Simulation summary

[rev-vdW-DF2] LaHI2 in P63/mmc: lattice constant a = 4.203 Å, lattice constant c = 15.46 Å, density = 5.528 g/cm³, mean distance to the nearest neighbour = 2.845 Å
[r²SCAN+D3(BJ)] dibismuth tritelluride in C2/m, at 1 GPa: calculated band gap = 0.00 eV; vs experiment: Bi2Te3 (R-3m) at ambient pressure: band gap 0.15 eV (300 K)